{"compound": "orthorhombic In3Y2N5", "space_group": "Immm", "method": "DFT-PBE", "remark": "doubtful: the gap is so narrow that the bands may be crossed or inverted", "theoretical direct band gap [eV]": 0.152}